Calculated properties

r²SCAN on HSE06 geometries predicts that a vanadium substitutional on Ti in anatase titanium dioxide (I4$_{1}$/amd, tetragonal) (charge -1, spin 1, about C2v symmetry, nucleus: V with 6 O at 1.93 to 2.07 Å, part of the defect and with the most spin) (remark: not checked against measurements) has an eQV_zz/h (⁵¹V) of 7.36 MHz.
r²SCAN on HSE06 geometries predicts that a vanadium substitutional on Sn in rutile tin dioxide (P4$_{2}$/mnm, tetragonal) (charge 0, spin 1/2, about D2h symmetry, nucleus: V with 6 O at 1.95 to 1.97 Å, part of the defect and with the most spin) (remark: not checked against measurements) has an eQV_zz/h (⁵¹V) of -7.93 MHz.
DD-PBE0 on HSE06 geometries gives a defect pair of a vanadium substitutional on Si and a P substitutional on Si in 4H-silicon carbide (4H polytype, charge +1, spin 1/2, on the quasi-cubic site of Si and the quasi-cubic site of Si, about C1 symmetry, nucleus: V with 4 C at 1.95 to 2.00 Å, part of the defect and with the most spin) (remark: not checked against measurements) an eQV_zz/h (⁵¹V) of -5.74 MHz.